r²SCAN-D4//ωB97X-D3(BJ) gives the gas-phase dissociative ionization e⁻ + MgCl(NMe2) → Mg(NMe2)⁺ + Cl + 2 e⁻ (remark: not checked against measurements; a ground state's spin is unsure) a thermochemical threshold energy at 0 K of 11.47 eV.

B2GP-PLYP-D3(BJ)//ωB97X-D3(BJ) gives the gas-phase ion-pair formation e⁻ + Ni(CO)3(NCMe) → Ni(CO)3⁻ + MeCN⁺ + e⁻ (NCMe: acetonitrile) (remark: not checked against measurements; the double hybrid and the other functionals disagree; spin-contaminated) a thermochemical threshold energy at 0 K of 12.32 eV.

ωB97M-V//ωB97X-D3(BJ) gives gas-phase formation of the bare Ir⁺ ion via e⁻ + Ir(OH) → Ir⁺ + OH + 2e⁻ (remark: not checked against measurements; a ground state's spin is unsure) a thermochemical threshold energy at 0 K of 12.22 eV.

PBE0-D3(BJ)//ωB97X-D3(BJ) gives the gas-phase dissociative ionization e⁻ + AsO2H → As(O)H⁺ (rearranged) + O + 2 e⁻ (remark: not checked against measurements) a thermochemical threshold energy at 0 K of 11.65 eV.

CCSD(T)//ωB97X-D3(BJ) gives the gas-phase dissociative electron attachment e⁻ + CHF=CF → CHFC + F⁻ (parent molecule: 1,2-difluorovinyl radical) (remark: not checked against measurements) a thermochemical threshold energy at 0 K of 0.92 eV.

ωB97M-V//ωB97X-D3(BJ) predicts that the reaction ZnCl₂(OH₂)(g) + e⁻ → ZnCl₂(g) + H₂O⁺(g) + 2e⁻ (remark: not checked against measurements) has a thermochemical threshold energy at 0 K of 13.02 eV.

CCSD(T)//ωB97X-D3(BJ) gives the gas-phase ion-pair formation e⁻ + B(allyl)Me2 → BMe2⁺ + allyl⁻ + e⁻ (remark: not checked against measurements) a thermochemical threshold energy at 0 K of 9.35 eV.

ωB97M-V//ωB97X-D3(BJ) gives the dissociative attachment process e + CFI → F⁻ + CI in the gas phase (remark: not checked against measurements) a thermochemical threshold energy at 0 K of 1.70 eV.

PBE0-D3(BJ)//ωB97X-D3(BJ) gives the gas-phase electron-impact dissociative ionization e + Nb(O)H → NbH⁺ + O + 2e (remark: not checked against measurements) a thermochemical threshold energy at 0 K of 14.50 eV.

ωB97M-V//ωB97X-D3(BJ) gives the gas-phase dissociative ionization e⁻ + ZnEtPh → ZnPh + C2H5⁺ + 2 e⁻ (remark: not checked against measurements) a thermochemical threshold energy at 0 K of 10.88 eV.

ωB97M-V//ωB97X-D3(BJ) predicts that the gas-phase dissociative ionization e⁻ + SnMe2(NH2)2 → SnMe2(NH2) + NH2⁺ + 2 e⁻ (remark: not checked against measurements) has a thermochemical threshold energy at 0 K of 14.33 eV.

ωB97M-V//ωB97X-D3(BJ) predicts that the dissociative attachment process e + RhClBr → Br⁻ + RhCl in the gas phase (remark: not checked against measurements) has a thermochemical threshold energy at 0 K of -0.78 eV.